With r2SCAN+rVV10, we obtain for NaSr₂YCu₂Zn₂ (P6̄m2) a bulk modulus B0 of 22 GPa. Calculations on CoNi₃ (Cmmm) with r²SCAN yield a bulk modulus B0 of 219 GPa. With r²SCAN, we obtain for Ra3Ba13O16 (Im-3m) a bulk modulus B0 of 74 GPa. Calculations on strontium oxide (SrO) (P3̄m1) with r²SCAN yield a bulk modulus B0 of 93 GPa. When SrO (rocksalt, Fm-3m) is measured, the bulk modulus is 86.7 GPa.